{"compound": "zinc-blende GaAs", "space_group": "F-43m", "system": "interstitial Pt, charge +1, spin 1/2, about C1 symmetry, nucleus: Pt with 3 As at 2.36 to 2.62 Å and 3 Ga at 2.43 to 2.73 Å, part of the defect, 2.36 Å from the atom with the most spin", "method": "HSE", "remark": "transition-metal guests' couplings missed their lab check; much of the isotropic part may be the PAW potential's error; the orbital term is left out, and may be large", "A_iso(¹⁹⁵Pt) [MHz]": -489}